Computed values

Formula; System; Theory; Remark; Shortest bond length Ti-O [Å]; Longest bond length Ti-O [Å]
hydroxylated anatase TiO2(001), with 4.7 terminal OH per nm²; "surface Ti atom (bonded to 6 O; 1.6 Å below the adsorbate-free surface's top heavy atom) beside intact adsorbed HfCl4, coverage 0.78 per nm²"; r2SCAN+rVV10; the real surface's full reconstruction is left out; 1.87; 2.15